{"compound": "cleavage of the Si–O bond by aqueous F⁻ in the Si(OSiH₃)₃-OH cluster model of SiO₂", "system": "3 further explicit waters, etchant at 1 mol/L, associative path", "method": "DLPNO-CCSD(T)/CBS//B3LYP-D4 plus ωB97M-V/SMD solvation", "remark": "this method missed its lab check; the change with temperature is unreliable", "log10 of the per-bond transition state theory rate in s⁻¹ at 80 °C in 1 M etchant": -3.4}
{"compound": "the aqueous cleavage of the Si-N bond of SiH2(NH2)-NHSiH3 (a cluster model of hydrogen-rich nitride or polysilazane) by H3PO4", "system": "3 further explicit waters, etchant at 1 mol/L, associative path", "method": "ωB97M-V/C-PCM//B3LYP-D4", "remark": "this method missed its lab check; the change with temperature is unreliable; probably overstates the barrier, as another protonated group would leave first; ωB97M-V's Si-N barriers are far below those from measured etch rates", "log10 of the per-bond transition state theory rate in s⁻¹ at 80 °C in 1 M etchant": 6.0, "log10 of the per-bond transition state theory rate in s⁻¹ at 160 °C in 1 M etchant": 7.2}
{"compound": "the aqueous cleavage of the Si-H bond of Si(SiH3)3-H (a cluster model of silicon) by water (helped by HF)", "system": "3 further explicit waters, etchant at 1 mol/L, associative path", "method": "ωB97M-V/C-PCM//B3LYP-D4", "remark": "this method missed its lab check; the change with temperature is unreliable", "log10 of the per-bond transition state theory rate in s⁻¹ at 80 °C in 1 M etchant": -11.3}
{"compound": "aqueous cleavage of the Si-F bond of Si(OSiH3)2(OH)-F (a cluster model of fluorinated SiO2) by water", "system": "3 further explicit waters, in pure water, associative path", "method": "LC-ωPBE-D3(BJ)/SMD//B3LYP-D4", "remark": "this method missed its lab check; the change with temperature is unreliable", "decadic logarithm of the Eyring–Polanyi rate per bond in s⁻¹ at 80 °C in neat water": 2.1, "decadic logarithm of the Eyring–Polanyi rate per bond in s⁻¹ at 160 °C in neat water": 2.3}